| formula | space group | system | theory | remark | result |
|---|---|---|---|---|---|
| corundum (Al2O3) | - | Cu(i)–Ca(Al) pair, charge +1, spin 1/2, about C1 symmetry, nucleus: Cu with 6 O at 1.86 to 2.03 Å and 2 Al at 2.23 to 2.27 Å, part of the defect and with the most spin | HSE | not checked against measurements | quadrupole coupling eQVzz/h of ⁶³Cu -117 MHz; field-gradient asymmetry η 0.11 |
| cubic GaP | - | Cu(Ga), charge 0, spin 1, about C3v symmetry, nucleus: Cu with 4 P at 2.27 to 2.32 Å, part of the defect and with the most spin | PBEsol on HSE06 geometries | not checked against measurements; sensitive to the k-mesh; rough, as it's sensitive to the k-mesh | quadrupole coupling eQVzz/h of ⁶³Cu 33.1 MHz |
| zincite (ZnO) | - | V(O)–Cu(Zn) pair, charge 0, spin 1/2, about Cs symmetry, nucleus: Cu with 3 O at 1.91 to 1.95 Å, part of the defect and with the most spin | DD-PBE0 on HSE06 geometries | not checked against measurements; this charge is never the stable one; the sign means little, as η is near 1 | quadrupole coupling eQVzz/h of ⁶³Cu 112 MHz |
| monoclinic HfO2 | P2_1/c, monoclinic | Cu(i)–Sn(Hf) pair, charge 0, spin 1/2, about C1 symmetry, nucleus: Cu with 3 O at 1.97 to 2.03 Å, 1 Sn at 2.45 Å and 2 Hf at 2.75 Å, part of the defect, 2.45 Å from the atom with the most spin | r²SCAN on HSE06 geometries | not checked against measurements; this charge is never the stable one | quadrupole coupling eQVzz/h of ⁶³Cu -30.6 MHz |
| diamond-cubic Ge | Fd-3m, cubic | Cu(Ge), at the measured lattice, charge -2, spin 1/2, about Cs symmetry, nucleus: Cu with 4 Ge at 2.30 to 2.35 Å, part of the defect, 2.35 Å from the atom with the most spin | DD-PBE0 on HSE06 geometries | not checked against measurements; probably depends on the cell's size; sensitive to the k-mesh | quadrupole coupling eQVzz/h of ⁶³Cu -27.7 MHz |